DFT results

ordered Ba0.5Ca0.5S [#166] / WC / lowest Γ-point phonon frequency excluding acoustic modes (imaginary reported as negative) 107.9 cm^-1
WMoC2 [Pmm2] / DFT-PBEsol / lowest Γ-point phonon frequency excluding acoustic modes (imaginary reported as negative) 197.5 cm^-1
CoSi [#62], +2.4% biaxial strain parallel to (001) / DFT-PBEsol / lowest Γ-point phonon frequency excluding acoustic modes (imaginary reported as negative) 147.4 cm^-1
ordered InTe0.5Se0.5 [#8], uniaxial strain ∥ [010]: +3%, transverse dimensions constant / rVV10 (remark: doubtful: it relaxed to a cell whose proportions differ from the given one's by over 8%) / lowest Γ-point phonon frequency excluding acoustic modes (imaginary reported as negative) 48.10 cm^-1
Ti2WC2Si [P63mc] / PET-OMAD-S (machine-learned potential) / lowest Γ-point phonon frequency excluding acoustic modes (imaginary reported as negative) 66.33 cm^-1
CsZn4BiAs2 [#123], uniaxial strain ∥ [001]: +2%, transverse dimensions constant / DFT-PBEsol / lowest Γ-point phonon frequency excluding acoustic modes (imaginary reported as negative) -35.27 cm^-1
RuPSe [#14], under an applied pressure of 3 GPa / PET-MAD-S 1.6 (machine-learned potential) / lowest Γ-point phonon frequency excluding acoustic modes (imaginary reported as negative) 131.1 cm^-1
ordered AlAs0.25Sb0.75 [#25] / DFT (LDA) / lowest Γ-point phonon frequency excluding acoustic modes (imaginary reported as negative) 62.59 cm^-1